Computed values

tetragonal Br4Cs2I2Ta (I4/mmm) | DFT (r2SCAN) | mean atomic volume: 38.7 Å3/atom
orthorhombic W-Mo-Ru-Ni compound WMoRuNi (Pmm2), uniaxial strain ∥ [010]: +0.8% | PET-OMat-S (machine-learned potential) | mean atomic volume: 14.2 Å3/atom
LuCr4Cu3O12 (Im-3) | DFT (r2SCAN) (remark: doubtful) | mean atomic volume: 9.4 Å3/atom
monoclinic Al15Ge5La3O37 (Cc) | hybrid DFT (HSE06) | mean atomic volume: 10.3 Å3/atom
trigonal S2Se4Ti2W (P3m1) | r²SCAN+D3(BJ) | mean atomic volume: 21.2 Å3/atom
Li2MgY3S6 (C2/m) | r²SCAN+SOC | mean atomic volume: 19.9 Å3/atom
monoclinic AsBa2Ge2P3 (C2) | PET-OMat-S (machine-learned potential) | mean atomic volume: 27.2 Å3/atom
Mg3Pb3Se5Te (P3m1) | PET-OMat-S (machine-learned potential) | mean atomic volume: 33.8 Å3/atom